- α-gallium mononitride, Mn-for-Ga substitution adjacent to a Be-for-Ga substitution, charge -1, spin 2, about Cs symmetry, nucleus: Ga with 4 N at 1.94 to 1.97 Å, 3.1 Å from the atom with the most spin, mean of 2 alike: HSE (remark: the isotropic part lacks core polarization) Fermi contact term for ⁶⁹Ga 21.5 MHz, dipolar hyperfine coupling T(⁶⁹Ga) (A∥ = A<sub>iso</sub> + 2T) 1.01 MHz